We ran r²SCAN on tetragonal ThSnPo in I4/mmm, tetragonal and found that its V/N is 31.3 Å³/atom.

We ran r²SCAN on monoclinic BiMg2N3 in C2/m, monoclinic (NM calculation) and found that its V/N is 11.6 Å³/atom.

We ran r²SCANh on orthorhombic perovskite CaZrS3 and found that its V/N is 22.2 Å³/atom.

When hexagonal ScTiB4 in P6/mmm, hexagonal is calculated with r²SCAN, the V/N is 9.2 Å³/atom.

When Sr2BiH in P4/nmm is calculated with r²SCAN+rVV10, the V/N is 27.8 Å³/atom.

When Pr11Ni4In9 in Cmmm is calculated with r²SCAN+rVV10, the V/N is 25.9 Å³/atom.

When rhombohedral Sc8N5 in R-3m, rhombohedral is calculated with r²SCAN, the V/N is 14.6 Å³/atom.

When monoclinic CoNi3Si4 in P21/m, monoclinic is calculated with r²SCAN, the V/N is 11.8 Å³/atom.

When monoclinic Sr2BeN2 in C2/m, monoclinic is calculated with HSE, the V/N is 17.6 Å³/atom.

We ran r²SCAN on orthorhombic PrThRh2 in Amm2, orthorhombic and found that its V/N is 23.1 Å³/atom.

We ran r²SCAN on Tm2C2Te in C2/c and found that its V/N is 19.1 Å³/atom.

We ran r²SCAN on tetragonal Ca2Ta8O11 in I4/mmm, tetragonal and found that its V/N is 12.9 Å³/atom.

We ran r²SCAN on monoclinic Sr7Os4O19 in C2/m, monoclinic and found that its V/N is 13.0 Å³/atom.

When tetragonal MnFeAl2 in P4/mmm, tetragonal (NM calculation) is calculated with r²SCAN, the V/N is 11.8 Å³/atom.

We ran r²SCAN+rVV10 on orthorhombic Cu2SiS3 in Imm2, orthorhombic and found that its V/N is 17.2 Å³/atom.

We ran r²SCAN on rhombohedral Mg4ZnSe5 in R3m, rhombohedral and found that its V/N is 25.5 Å³/atom.

We ran r²SCAN on rhombohedral Ni32Si32B in R3, rhombohedral (NM calculation) and found that its V/N is 11.1 Å³/atom.

When orthorhombic Y2Ni2Cu in Immm, orthorhombic is calculated with GGA-PBEsol, the V/N is 17.3 Å³/atom.

When monoclinic Ti5Rh6In in P2/m, monoclinic is calculated with r²SCAN+rVV10, the V/N is 14.9 Å³/atom.

We ran r²SCAN+rVV10 on orthorhombic Ba2SiS4 in Pnma, orthorhombic and found that its V/N is 25.9 Å³/atom.

When monoclinic Rb2CN2 in C2/m, monoclinic is calculated with r²SCAN+rVV10, the V/N is 20.1 Å³/atom.

We ran HSE on tetragonal CuInSiTe4 in I-4, tetragonal and found that its V/N is 31.9 Å³/atom.

We ran r²SCAN+rVV10 on tetragonal HgCd4Ga2Se8 in I-4m2, tetragonal and found that its V/N is 27.0 Å³/atom.

When Cu3BS4 in I-42m is calculated with r²SCAN, the V/N is 15.7 Å³/atom.